Ga3PAs2 (I4/mmm, #139) by TM (remark: doubtful: it includes the strain energy of another functional's geometry) => enthalpy of formation -0.1 eV atom⁻¹